Formula	Symmetry	System	Functional	Remark	Result
cubic titanium hydride	-	-	r2SCAN	doubtful: the cell is unstable against strain in DFT	single-crystal elastic constant C11 102.6 GPa; single-crystal elastic constant C12 172.2 GPa; single-crystal elastic constant C44 -40.81 GPa
ZrAgTeSe	R3m	-	PET-OMAD-S (machine-learned potential)	-	single-crystal elastic constant C11 94.04 GPa; single-crystal elastic constant C12 41.41 GPa; single-crystal elastic constant C13 54.28 GPa; single-crystal elastic constant C33 87.53 GPa; single-crystal elastic constant C44 0.85 GPa
SrHgCl3	R3c	-	PET-MAD-S 1.6 (machine-learned potential)	-	single-crystal elastic constant C11 30.91 GPa; single-crystal elastic constant C12 39.61 GPa; single-crystal elastic constant C13 29.27 GPa; single-crystal elastic constant C33 34.86 GPa; single-crystal elastic constant C44 7.15 GPa
C	R-3m	started as R-3m (form 2)	LDA	-	single-crystal elastic constant C11 1114 GPa; single-crystal elastic constant C12 211.6 GPa; single-crystal elastic constant C13 -5.32 GPa; single-crystal elastic constant C33 43.59 GPa; single-crystal elastic constant C44 -28.80 GPa; energy relative to the R-3m (form 1) phase 5.76 meV per atom
Co2Pt3Si10	I4/mmm	-	MACE-MPA-0 (machine-learned potential)	-	single-crystal elastic constant C11 181.1 GPa; single-crystal elastic constant C12 101.5 GPa; single-crystal elastic constant C13 138.3 GPa; single-crystal elastic constant C33 196.5 GPa; single-crystal elastic constant C44 -12.96 GPa
FeNiSbI	P3m1	-	PET-OMat-S (machine-learned potential)	doubtful: it relaxed to a cell whose proportions differ from the given one's by over 8%	single-crystal elastic constant C11 51.98 GPa; single-crystal elastic constant C12 46.76 GPa; single-crystal elastic constant C13 25.02 GPa; single-crystal elastic constant C33 55.31 GPa; single-crystal elastic constant C44 -9.68 GPa
Sn2ZnSeTe2	P3m1	-	PET-OMat-S (machine-learned potential)	doubtful: the cell is unstable against strain in DFT	single-crystal elastic constant C11 -160.5 GPa; single-crystal elastic constant C12 232.4 GPa; single-crystal elastic constant C13 6.92 GPa; single-crystal elastic constant C33 15.90 GPa; single-crystal elastic constant C44 -270.1 GPa
TiPd2Ir	Fm-3m	-	PET-OMAD-S (machine-learned potential)	doubtful: the cell is unstable against strain in DFT	single-crystal elastic constant C11 116.2 GPa; single-crystal elastic constant C12 266.8 GPa; single-crystal elastic constant C44 90.34 GPa